DFT results

ZrSiO4 (I41/amd, tetragonal), Ga-on-Si substitution by DFT-r2SCAN → shortest Ga–O bond length, q = 0 1.76 Å, Δr(Ga) from the lattice site, q = 0 0.17 Å, shortest Ga–O bond length, q = -1 1.79 Å, Δr(Ga) from the lattice site, q = -1 0.00 Å